Compound, Space group, System, Method, Calculated E_gap [eV]
MgYCu2, Fm-3m, -, DFT-HSE06, 0.00
ordered Cs0.25K0.25Na0.5C, "Pmm2, no. 25", -, DFT-HSE06, 4.88
InZnGa6, "P4/mmm, no. 123", -, vdW-DF3-opt1, 0.00
lithium nitrate, "R-3c, no. 167", -, AM05, 3.13
PbCdO2, "Pnma, no. 62", under 8 GPa, optB88-vdW+U, 1.27
ordered Cd0.8Mg0.2S, "R3m, no. 160", -, DFT-HSE06, 2.36
pyrochlore lutetium titanate, -, under 4.5 GPa, DFT-HSE06, 4.34
In3Al2N2Sb3, "R3m, no. 160", -, HSE12s, 0.00
Ga4In2PSb5, "P3m1, no. 156", -, DFT-HSE06, 0.00
V3MoN4, "P-6m2, no. 187", -, DFT-r2SCAN, 0.00
LaNi4Ag, "F-43m, no. 216", -, PBEsol+SOC, 0.00
LaOsSi3, "I4mm, no. 107", (001) plane strained biaxially by -3%, rev-vdW-DF2, 0.00
TiMoCN, "P4mm, no. 99", in the TiNbCN lattice, revTPSS, 0.00
RhCu5, "P4/mmm, no. 123", -, BLYP, 0.00
SnGe2SiO8, Immm, -, DFT-HSE06, 4.15
ordered Hf0.2Ti0.8S0.6Se1.4, "P3m1, no. 156", in the HfSn4S3Se7 lattice, HSE06+D3(BJ), 0.78